* wurtzite GaN (P63mc), Ca on Ga's site next to Mn on Ga's site, charge +1, spin 1, about Cs symmetry, nucleus: Ga with 4 N at 1.93 to 2.07 Å, 3.17 Å from the atom with the most spin: HSE06 hybrid DFT (remark: the isotropic part lacks core polarization) isotropic ⁶⁹Ga hyperfine coupling a 23.8 MHz, axial ⁶⁹Ga hyperfine coupling b (A∥ = a + 2b) 1.52 MHz